{"compound": "MoP", "space_group": "P6̄m2, #187", "system": "isolated 0.65 nm thick (112̄0) slab, 4 atomic layers thick, top surface covered by an ordered fluorine overlayer at 5.6 atoms nm⁻², T = 300 K, current ∥ [11̄00]", "method": "PBEsol + non-self-consistent spin-orbit coupling on rescaled r²SCAN geometries", "remark": "not checked against measurements", "ballistic conductance per unit width at E − EF = -0.2 eV [G₀/nm]": 2.39, "ballistic conductance per unit width at E − EF = -0.1 eV [G₀/nm]": 2.05, "ballistic conductance per unit width at E − EF = +0.1 eV [G₀/nm]": 0.984, "ballistic conductance per unit width at E − EF = +0.2 eV [G₀/nm]": 2.31}
{"compound": "oxygen vacancy near the a-SiO₂/β-Ga₂O₃(010) interface", "system": "1.5 Å into the amorphous SiO2 from interface 1, at a site bonded to 2 Si, Fermi level at the VBM of β-Ga2O3, against O2 molecules", "method": "HSE06", "remark": "one site in one model; includes a wider rearrangement of the stack; not checked against measurements", "defect formation energy in charge state +2 [eV]": 1.45, "defect formation energy in charge state +1 [eV]": 4.41}
{"compound": "polar Pca2₁ HfO₂ containing La on 6.25% of cation sites together with compensating O-site vacancies on 1.56% of O sites", "system": "biaxially strained (+2%) (111) film, single Hf₃₀La₂O₆₃ SQS, coherent polarization reversal through the tetragonal structure", "method": "PBEsol", "remark": "not checked against measurements; the tetragonal structure is distorted", "ferroelectric switching barrier [meV per formula unit]": 50.4, "ΔE between final and initial polarization states, E_final − E_initial, with dopants kept on their original sites [meV per formula unit]": 33.5, "switched charge density along c divided by two (Ps) [μC/cm2]": 42.8}
{"compound": "amorphous In-Ga-O with In:Ga = 2:1", "system": "O atom (bonded to 3 In and 1 Ga at 1.96 to 2.19 Å), defect-free, melt-quenched sample 4", "method": "r²SCAN", "remark": "such values missed their lab check; a learned potential made the glass", "¹⁷O quadrupole coupling C_Q (eQV_zz/h) [MHz]": 1.82, "quadrupolar asymmetry parameter ηQ": 0.37}
{"compound": "gaseous W(N2)", "system": "name: (dinitrogen)tungsten", "method": "G0W0@ωB97X-D3(BJ)//ωB97X-D3(BJ)", "remark": "not checked against measurements; a ground state's spin is unsure", "binding energy of the occupied level numbered 1 from the HOMO, degenerate sets counted once [eV]": 6.3, "binding energy of the occupied level numbered 2 from the HOMO, degenerate sets counted once [eV]": 7.9, "binding energy of the occupied level numbered 3 from the HOMO, degenerate sets counted once [eV]": 8.2, "binding energy of the occupied level numbered 4 from the HOMO, degenerate sets counted once [eV]": 8.7, "binding energy of the occupied level numbered 5 from the HOMO, degenerate sets counted once [eV]": 16.0, "binding energy of the occupied level numbered 6 from the HOMO, degenerate sets counted once [eV]": 16.5}
{"compound": "an O vacancy in amorphous In-Ga-Zn oxide (In:Ga:Zn = 3:1:2)", "system": "168-atom sample no. 2", "method": "HISS + transition-state theory with r²SCAN prefactors", "remark": "a learned potential made the glass; not checked against measurements", "log10 of the defect diffusion coefficient in cm²/s at 100 °C, with the Fermi level at the CBM and trapping at charge 0": -18.7}
{"compound": "monoclinic HfO₂", "system": "vacancy–Sc defect pair (V_O–Sc_Hf), O site surrounded by 3 Hf atoms averaging 2.08 Å away, m_tot(q = +1) = 0 μB, m_tot(q = 0) = 1 μB, q = 0 not in its ground-state configuration", "method": "r²SCAN", "remark": "such barriers missed their lab check, and real ones can be far lower", "Marcus electron-capture barrier, q = +1 [eV]": 0.00}
{"compound": "diamond-cubic Ge", "space_group": "Fd3̄m, #227", "system": "F–N defect pair (Fᵢ–N_Ge), at the measured lattice, charge 0, C1 but nearly Cs symmetry, local vibrational mode: the 3rd highest of 4", "method": "r²SCAN", "remark": "the structure may be metastable in r2SCAN", "proportion of the vibrational mode's kinetic energy localised on the nitrogen of the defect": 0.85, "proportion of the vibrational mode's kinetic energy localised on the fluorine of the defect": 0.06, "fraction of the mode's kinetic energy on a Ge atom 1.96 Å from the defect's N atom": 0.04, "angular deviation from ⟨111⟩ of the motion of the nitrogen atom in the defect [degrees]": 21}